Computed values

formula, system, method, remark, "energy of molecular adsorption, with negative values meaning bound [eV]"
bare (110) face of molybdenum, "H2O adsorbed on a full inhibitor layer of acetylacetone (enol) (bound by Hacac → C5H7O2* + ½ H2; 3.3 per nm²), surface cell area 1.54 nm²", rev-vdW-DF2//r2SCAN+rVV10, r2SCAN+rVV10 missed its lab check on layers' densities and losses; includes a rearrangement of the surface; the reference surface relaxed to a lower form, -0.17
bare W(110), "(cyclopentadienyl)tris(dimethylamido)hafnium adsorbed on a full inhibitor layer of benzenethiol (bound by PhSH → C6H5* + S* + ½ H2; 2.0 per nm²), 1.48 nm² cell", optB88-vdW//r2SCAN+rVV10, not checked against measurements, -1.16
a-Al2O3 with a surface OH coverage of 7.2 per nm², "H2 adsorbed on a full inhibitor layer of bis(dimethylamino)dimethylsilane (bound by SiMe2(NMe2)2 + H* → SiC4H12N* + C2H7N; 1.8 per nm²), surface cell area 1.11 nm²", HSE06-D3(BJ)//r2SCAN+rVV10, r2SCAN+rVV10 missed its lab check on layers' densities and losses; one patch of a glass that a learned potential made; the slab has a lower form, -0.10
amorphous Si3N4 with 4.3 NH2 and 4.3 NH per nm², "tricarbonyl(trimethylenemethane)ruthenium adsorbed on a full inhibitor layer of butyltrihydroxysilane (bound by Si(nBu)(OH)3 + NH2* → SiC4H11O3* + NH3; 3.4 per nm²), 1.16 nm² cell", r2SCAN+rVV10, not checked against measurements; one patch of a glass that a learned potential made; the slab has a lower form, -0.55
bare (0001) face of ruthenium, "HfCl4 adsorbed on a full inhibitor layer of trimethylamine (bound by NMe3 → C3H8N* + ½ H2; 3.2 per nm²), surface cell area 1.57 nm²", rev-vdW-DF2//r2SCAN+rVV10, not checked against measurements; it binds more strongly between the inhibitors, -0.38
bare (111) face of copper, "tricarbonyl(trimethylenemethane)ruthenium adsorbed on a full inhibitor layer of methanethiol (bound by MeSH → CH3S* + ½ H2; 6.1 per nm²), surface cell area 1.48 nm²", rev-vdW-DF2//r2SCAN+rVV10, not checked against measurements, -0.47
a-HfO2 with a surface OH coverage of 6.7 per nm², "3-hexyne adsorbed, surface cell area 1.19 nm²", rev-vdW-DF2//r2SCAN+rVV10, not checked against measurements; one patch of a glass that a learned potential made, -0.77
methylated amorphous SiO2 with 2.8 × 10¹⁴ Si-CH3/cm² and 1.4 × 10¹⁴ OH/cm² (SiOCH model), "butanethiol adsorbed, surface cell area 1.45 nm²", optB88-vdW//r2SCAN+rVV10, not checked against measurements; one patch of a glass that a learned potential made; the slab may have a lower form, -0.96
"TiN(111), with a full layer of O in the places of the next N, and H on one O in three", "MoCl5 adsorbed, 0.93 nm² cell", rev-vdW-DF2//r2SCAN+rVV10, not checked against measurements; includes a rearrangement of the surface, -1.54
wurtzite CoO(0001) with 5.7 bridging OH per nm² (a model of cobalt's native oxide), "acetic acid adsorbed, 1.40 nm² cell", r2SCAN+rVV10, not checked against measurements, -0.83
clean C54-TiSi2(001), "tetrakis(dimethylamido)hafnium adsorbed on a full inhibitor layer of bis(dimethylamino)dimethylsilane (bound by SiMe2(NMe2)2 → SiC4H12N* + C2H6N*; 1.3 per nm²), surface cell area 1.57 nm²", rev-vdW-DF2//r2SCAN+rVV10, not checked against measurements; the slab has a lower form, -0.61
bare (111) face of platinum, "MoO2Cl2 adsorbed, surface cell area 1.07 nm²", r2SCAN+rVV10, its electronic state is in doubt; the adsorbed molecule has a nearly broken bond, -1.71
a-Ta2O5 with a surface OH coverage of 4.7 per nm², "butanethiol adsorbed, surface cell area 1.27 nm²", HSE06-D3(BJ)//r2SCAN+rVV10, not checked against measurements; one patch of a glass that a learned potential made; the slab has a lower form, -1.38
a-TiO2 with a surface OH coverage of 4.1 per nm², "Mo(CO)6 adsorbed, surface cell area 1.46 nm²", HSE06-D3(BJ)//r2SCAN+rVV10, not checked against measurements; one patch of a glass that a learned potential made, -0.93
a-MoO3 surface (4.1 OH nm⁻²) representing the native oxide of molybdenum, "tricarbonyl(trimethylenemethane)ruthenium adsorbed on a full inhibitor layer of acetic acid (bound by AcOH + OH* → C2H3O2* + H2O; 4.1 per nm²), surface cell area 1.46 nm²", HSE06-D3(BJ)//r2SCAN+rVV10, not checked against measurements; a structure isn't fully relaxed; one patch of a glass that a learned potential made; the reference layer relaxed to a lower form, -0.59
bare (0001) face of cobalt, "bis(ethylcyclopentadienyl)ruthenium adsorbed, surface cell area 0.84 nm²", rev-vdW-DF2//r2SCAN+rVV10, "this method missed its lab check on desorption; a lower, reacted state exists; crowded by its periodic images", -1.02
amorphous WO3 with 4.1 OH per nm² (a model of tungsten's native oxide), "trimethoxy(propyl)silane adsorbed, 1.46 nm² cell", rev-vdW-DF2//r2SCAN+rVV10, not checked against measurements; one patch of a glass that a learned potential made, -1.13